{"formula": "Ta2CrV2N5", "sg": "P3m1, trigonal", "case": "ε_[0001] = +0.5%, uniaxial", "xc": "CHGNet 0.3.0 (machine-learned potential)", "V/N [Å^3/atom]": 9.6}
{"formula": "Zr4GeSb7", "sg": "Pm, monoclinic", "case": "+0.8% isotropic strain within the (001) plane", "xc": "PET-MAD-S 1.6 (machine-learned potential)", "V/N [Å^3/atom]": 23.8}